Formula & Space group & System & Functional & Remark & Result \\
\hline
Li3Sm3Te2O12 & Ia-3d & - & Boltzmann equation in r2SCAN & - & Wigner coherence term as a fraction of the total lattice thermal conductivity at room temperature (r2SCAN, Boltzmann transport) 11.97 %; highest-to-lowest directional ratio of lattice thermal conductivity κ$_l$ at room temperature obtained by solving the BTE with r2SCAN force constants 1.00; lattice contribution to the thermal conductivity along the least conducting axis at room temperature, calculated by solving the BTE with the r²SCAN functional 6.30 W m⁻¹ K⁻¹; mean relative phonon linewidth at room temperature (BTE, r2SCAN) 1.57 %; directionally averaged lattice contribution to the thermal conductivity at room temperature (DFT, r2SCAN) 6.3 W m⁻¹ K⁻¹ \\
paramelaconite (Cu$_4$O$_3$) & - & temperature: 300, grain: 50 & Boltzmann equation in r2SCAN+U & without scattering by spins & average lattice thermal conductivity at room temperature from the Boltzmann transport equation with r2SCAN+U 14.05 W m⁻¹ K⁻¹; lowest directional κ$_L$ at room temperature (r2SCAN+U, phonon BTE) 10.24 W m⁻¹ K⁻¹; r2SCAN+U Boltzmann-transport phonon thermal conductivity anisotropy factor (highest/lowest direction) at room temperature 1.56; κ$_l$,avg at room temperature and grain size d = 50 nm from r²SCAN+U 8.1 W m⁻¹ K⁻¹ \\